First-principles data

GeCuPF (space group P4/mmm, tetragonal) by PET-MAD-S 1.6 (machine-learned potential) -> heat of formation -0.58 eV/atom
SiGe (space group I212121) by r²SCAN -> cell length a 5.548 Å, b-axis length 5.548 Å, c 11.10 Å, ρ 3.918 g cm⁻³, mean nearest-neighbour (NN) spacing 2.382 Å
copper gallium disulfide (space group P3m1, trigonal), (0001) in-plane biaxial strain of -2% by PBEsol (remark: doubtful) -> mean nearest-neighbour (NN) spacing 2.214 Å, shortest bond length from S to its first coordination sphere 2.193 Å, lattice strain Δd/d0 of the (0001) planes 1.252 %
TiMoN2 (space group P-6m2, hexagonal) by PBEsol -> electronic DOS in a window of about ±0.2 eV centered on the Fermi energy 0.341 states/eV per atom, Fermi-surface average of vF 2.095 10⁵ m/s, GH 228.1 GPa, Hill Young's modulus EH 557.0 GPa, elastic tensor component C11 615.8 GPa, elastic tensor component C12 206.2 GPa